First-principles data

Compound & Space group & Functional & Remark & Formation energy [eV/atom] & experimental value \\
\hline
PbAg₂SiTe₄ & I4̄2m & HSE06 & - & -0.20 & - \\
Cu₃Pd₂NiP₆ & R3̄ & PBEsol & - & -0.16 & - \\
AuCsO₂ & C2/m & optB86b-vdW & - & -0.86 & - \\
Sn₂S₂SeTe & P3m1 & rVV10 & - & -0.30 & - \\
TiSi₄C₅ & I4̄ & r2SCAN & - & -0.27 & - \\
Lu₂Si₂Se₇ & C2/m & r²SCAN+D3(BJ) & doubtful: it includes the strain energy of another functional's geometry & -1.01 & - \\
AlInBAs₃ & P3m1 & LDA & - & 0.03 & - \\
W₃Si₄ & I4/mmm & optPBE-vdW & - & -0.18 & - \\
Ti6CoSe2 & P-62m & mBEEF & - & -0.67 & - \\
TaTi₂Si₆ & C222 & LDA & doubtful: it includes the strain energy of another functional's geometry & -0.65 & - \\
LiLa2NbO6 & R3 & MACE-MPA-0 (machine-learned potential) & - & -3.15 & - \\
Lu₂Ba₂O₅ & P4/mmm & SCAN+rVV10 & - & -3.45 & - \\
SnAg₂H₆ & Fm3̄m & HSE06 & doubtful: it includes the strain energy of another functional's geometry & 0.75 & - \\
CsO₃ & P2₁ & r²SCAN+rVV10 & - & -0.65 & - \\
InSe & C2/m & vdW-DF2 & - & -0.50 & InSe (phase not stated): formation enthalpy -118 kJ/mol (298.15 K) \\
TlLaO₃ & P6₃/mmc & GAM & doubtful: it includes the strain energy of another functional's geometry & -1.84 & - \\